Computed values

Formula & Case & Theory & Remark & Electrostatic potential jump at a sheet hole density of 3×10¹³ cm⁻² [mV] & Electrostatic potential jump at a sheet hole density of 1×10¹³ cm⁻² [mV] & Electrostatic potential jump at a sheet hole density of 0.3×10¹³ cm⁻² [mV] & Potential step at charge neutrality [mV] & Electrostatic potential jump at a sheet electron density of 0.3×10¹³ cm⁻² [mV] & Electrostatic potential jump at a sheet electron density of 1×10¹³ cm⁻² [mV] \\
\hline
untwisted double-layer WS$_2$ with staggered AbA BcB stacking order & sites lettered from the bottom, anions in capitals, doped by two symmetric gates, carriers at 300 K, atoms held fixed, steps are vacuum above minus below, each extrapolated to the plane midway between the outermost atoms & r2SCAN+rVV10 & this method missed its lab check & -35.0 & -46.1 & -51.0 & -53.3 & -38.4 & -26.2 \\
3-monolayer-thick MoSe$_2$ film stacked AbA/BcB/AbA & sites lettered from the bottom, anions in capitals, doped by two symmetric gates, carriers at 300 K, atoms held fixed, steps are vacuum above minus below, each extrapolated to the plane midway between the outermost atoms & LDA & the same calculation in r2SCAN+rVV10 missed its lab check & 0.0 & 0.0 & 0.0 & 0.0 & 0.0 & 0.0 \\
MoS$_2$ multilayer with 3 layers ordered AbA, CaC, AbA from bottom to top & sites lettered from the bottom, anions in capitals, doped by two symmetric gates, carriers at 300 K, atoms held fixed, steps are vacuum above minus below, each extrapolated to the plane midway between the outermost atoms & r2SCAN+rVV10 & this method missed its lab check & 0.0 & 0.0 & 0.0 & 0.0 & 0.0 & 0.0 \\
3-layer stack of InSe in AbbA CaaC AbbA stacking & sites lettered from the bottom, anions in capitals, doped by two symmetric gates, carriers at 300 K, atoms held fixed, steps are vacuum above minus below, each extrapolated to the plane midway between the outermost atoms & r2SCAN+rVV10 & this method missed its lab check & 0.0 & 0.0 & 0.0 & 0.0 & 0.0 & 0.0 \\